First-principles data

Crystal, Symmetry, Method, Enthalpy of formation [eV atom⁻¹]
K3Pb2NpTe6, C2/m, r2SCAN+rVV10, -0.95
monoclinic PdCuZn, "P21/m, monoclinic", r2SCAN, -0.29
tetragonal RhPd15Cu4, "P4/mmm, tetragonal", r2SCAN, -0.03
monoclinic C8H14N4O4S2Zn, "C2/c, monoclinic", r2SCAN+rVV10, -0.42
cubic MgGa3, "Pm-3m, cubic", r2SCAN, -0.04
ScHfPd2Al4, Amm2, r2SCAN, -0.76
KAgHg2Cl6, C2/c, r2SCAN+rVV10, -1.10
tetragonal Ta4Ni4Ir5, "I4/m, tetragonal", r2SCAN, -0.50
orthorhombic Sr2Ga3Sn, "Fmmm, orthorhombic", r2SCAN, -0.63
orthorhombic FeZn5, "Cmmm, orthorhombic", r2SCAN, 0.00
monoclinic RbBe2InF8, "C2/m, monoclinic", r2SCAN, -3.21
tetragonal Sr2IrN2, "I4/mmm, tetragonal", r2SCAN, -0.71
rhombohedral Cs4MgCl6, "R-3c, rhombohedral", r2SCAN+rVV10, -2.33
orthorhombic FrZnI3, "Cmc21, orthorhombic", r2SCAN+rVV10, -1.14
monoclinic HfIrZn11, "C2/m, monoclinic", r2SCAN, -0.17
cubic Zn16Al13, "I-43m, cubic", r2SCAN, 0.10